Calculated properties

Task: estimate the GGA-PBEsol result for ZnCdMgO3(11-20) surface in P3m1 (5.0 Å thick film).
Answer: mean distance to the nearest neighbour 1.932 Å, distance between the film's outermost nuclei 3.654 Å and shortest distance between two atoms 1.844 Å

Q: What does DFT-LDA give for the (010) surface of TlAlPAs in Pm (14.6 Å film) (remark: doubtful: it includes the strain energy of another functional's geometry)?
A: The surface energy is 0.60 J/m².

Task: estimate the r²SCAN result for the point defect Va_Si⁰ (site 2 of 4) in TaSi4C5 in P3m1 (supercell size: 40 atoms).
Answer: density of states within about 0.4 eV of the Fermi level 0.224 states/eV per atom

Task: estimate the GGA-PBEsol result for Y substituting for Zr in ZrO2 in P42/nmc (1 in 8).
Answer: substitution energy 2.20 eV

Task: estimate the GGA-PBEsol result for the point defect N_O (next to 2 W) in WRuO5 in Amm2 (5% N-doped, at a (100) biaxial strain of +0.75% (ordered structure's axes)).
Answer: lattice constant a 3.733 Å, lattice constant b 3.933 Å, lattice constant c 12.37 Å, mean distance from the doped site to its 2 nearest neighbours 1.826 Å and change in volume per atom 0.225 %

Q: What does r²SCAN give for zinc-blende Si0.5Ge0.5(110) surface (hydrogen-terminated film, 7.8 Å thick)?
A: The electron affinity is 3.22 eV.

Task: estimate the HSE result for ordered Hg0.5Zn0.5Te(11-20) surface in R3m (6.7 Å thick film).
Answer: electron affinity 3.68 eV

Q: What does rVV10 give for beta-SiC(110) surface (hydrogen-terminated film, 12.3 Å thick)?
A: The ionization energy is 5.25 eV.